Computed values

* Ir(111)-(2×2) with 0.25 ML of O in fcc sites, C atom (bonded to H, 2 C and Ir, and to Ir of the surface) of intact adsorbed (1,3-cyclohexadiene)(methylcyclopentadienyl)iridium, at a coverage of 0.98/nm²: r2SCAN+rVV10 interatomic distance between bonded C and H atoms 1.24 angstrom, d_C-C 1.48 angstrom, interatomic distance between bonded C and Ir atoms 2.21 angstrom, C(adsorbate)-Ir(surface) bond distance 2.11 angstrom, height relative to the topmost heavy atom of the surface before adsorption 1.0 angstrom
* PdPb2 (I4/mcm), structure optimized with r2SCAN: r2SCAN + Boltzmann transport with a constant mean free path (remark: this method missed its lab check; a component's sign depends on the scattering that is assumed; the bands' parts of the mean Hall coefficient nearly cancel, so unequal scattering could change even its sign) 295 K ordinary Hall coeff. (low field, B along a, − for electrons, + for holes) -0.864 ×10⁻¹⁰ m³/C, RH (ordinary, B → 0, B ∥ c, T = 295 K, negative if electron-like) -2.40 ×10⁻¹⁰ m³/C, orientationally averaged weak-field ordinary Hall coefficient at 295 K -1.38 ×10⁻¹⁰ m³/C
* α-Al2O3(0001), hydroxylated, 15.3 bridging OH groups/nm², reaction O-H* + AlMe2Cl → O-AlMeCl* + CH4 (first ligand exchange), 1.37 nm² simulation cell: transition-state theory on HSE06-D3(BJ)//r2SCAN+rVV10 (remark: r2SCAN+rVV10 missed its lab check on barriers) log10 k (s⁻¹) for barrier crossing from the adsorbed state, 100 °C 4.9, log10 k (s⁻¹) for barrier crossing from the adsorbed state, 200 °C 6.5, log10 k (s⁻¹) for barrier crossing from the adsorbed state, 300 °C 7.6, log10 k (s⁻¹) for barrier crossing from the adsorbed state, 400 °C 8.3
* InGaZnO4 (P2/m), aluminum-fluorine pair (Al_Ga–F_i), Ga and Zn ordered in rows, charge +2, spin 3/2, about C1 symmetry, nucleus: F with 1 Al at 1.84 Å and 2 Zn at 2.01 to 2.03 Å, part of the defect, 2.28 Å from the atom with the most spin: HSE06 (remark: in a test radical the isotropic part was over 25% off the all-electron value) ¹⁹F hyperfine A-tensor eigenvalue with the smallest absolute value 10.2 MHz, middle-magnitude ¹⁹F HFC tensor principal component -13.5 MHz, ¹⁹F principal hyperfine coupling constant (largest in magnitude) 28.2 MHz, core-polarisation correction to a_iso(¹⁹F) -13.1 MHz
* bare monoclinic HfO2(-111), surface O atom (bonded to 2 Hf, and to Si of the adsorbate; 0.1 Å above the adsorbate-free surface's top heavy atom) beside reacted SiH4 (split into SiH3 (on O) and H (on Hf)), coverage 0.76 per nm²: r2SCAN on r2SCAN+rVV10 geometries (remark: other products may be lower) Bader atomic charge q(O) in the electronic ground state -1.49 e, net Bader charge of the core-ionized oxygen atom, core-hole charge included -0.89 e
* Ti (P6_3/mmc), shear plane (0001), shear direction [2-1-10], remaining stresses zero: RPBE (remark: not checked against measurements; in r2SCAN the structure is unstable, or nearly so, even before it's strained; sensitive to the electronic smearing; earlier instabilities weren't tested) γ_eng at τ_peak 17.5 %
* clean Cu(111) surface, inhibitor layer of butanethiol (bound by BuSH → C4H9S* + ½ H2), 1.48 nm² periodic slab model: RPBE//r2SCAN+rVV10 (remark: r2SCAN+rVV10 missed its lab check on layers' densities and losses) mean reaction energy of the molecules added between 0 and 0.7 per nm² -0.04 eV, mean reaction energy of the molecules added between 0.7 and 1.3 per nm² -0.10 eV, mean reaction energy of the molecules added between 1.3 and 2 per nm² 0.24 eV, mean reaction energy of the molecules added between 2 and 2.7 per nm² -0.04 eV, mean reaction energy of the molecules added between 2.7 and 3.4 per nm² -0.02 eV, mean reaction energy of the molecules added between 3.4 and 4 per nm² 0.14 eV
* NHNH/Ru(0001): detailed balance with unit sticking on r2SCAN+rVV10//rev-vdW-DF2 (remark: the same calculation in rev-vdW-DF2 missed its lab check on binding energies) log10(kd/s⁻¹) for desorption at 200 °C -12.4, log10(kd/s⁻¹) for desorption at 300 °C -7.2, log10(kd/s⁻¹) for desorption at 400 °C -3.6
* Σ13 (510)[001] symmetric tilt grain boundary in diamond-cubic C: r2SCAN (remark: a lower structure may exist) site-to-nucleus distance of the largest interstitial site 1.77 angstrom
* [Al(H2O)6]³⁺(aq) + NH2OH(aq) ⇌ [Al(NH2OH)(H2O)5]³⁺(aq) + H2O, ligand, in any protonation state: hydroxylamine: ωB97M-V/SMD//B3LYP-D4 with 12 explicit outer waters (remark: this method missed its lab check; the method's mean absolute error on like measurements is 1.8 log units) log10 of the stability constant at 25 °C 4.3, standard reaction Gibbs energy at 25 °C -24.7 kJ mol⁻¹
* wurtzite ZnS, stress-free, single domain: LDA (remark: not checked against measurements) C11 137 GPa, C12 66 GPa, C13 51 GPa, C33 164 GPa, C44 31 GPa
* interstitial N in a stack of amorphous Al2O3 between W(110) electrodes with 6.2 more O per nm², 1.3 Å from the electrode's outer plane at interface 1, 8.8×10¹³ per cm²: PBEsol (remark: one site in one model; the defect moves or rebonds away from this site; includes a wider rearrangement of the stack; not checked against measurements) ΔEf at the gate-electrode Fermi level, N2 molecules as reference -2.22 eV
* gas-phase dissociative electron attachment e⁻ + Se(iPr)Cl → SeCl⁻ + iPr: B2GP-PLYP-D3(BJ)//ωB97X-D3(BJ) (remark: not checked against measurements) thermodynamic threshold energy at 0 K 0.15 eV
* TiO2 (anatase, 8 f.u. cell, 4 Si in place of Ti), single SQS, zero stress, space group P2221: r2SCAN+rVV10 (remark: not checked against measurements) O character of the VBM 0.97, normalized projection of the CBM onto Ti atoms 0.98
* Mn at the Cu(111)/TiN(111) coincidence interface with Ti-terminated TiN, Γ = 1/0.66 atoms/nm², 4:3 interface supercell, twisted by 30°, TiN lattice strained -2.4% and -2.4%: r2SCAN (remark: not checked against measurements; an idealized interface, with no sites tried inside the TiN; the conductor would break within itself first) E_seg^FS, solute from a bulk substitutional site in Cu to the Cu fracture surface (negative = binding) -0.13 eV
* the reaction Mo(cyclo[CCHCHCHCH])* → Mo* + cyclo[CCHCHCHCH]* on Mo(111): rev-vdW-DF2 (remark: this method missed its lab check; the saddle has no imaginary mode on a rigid slab) activation energy (Ea) relative to the adsorbed reactant state 0.76 eV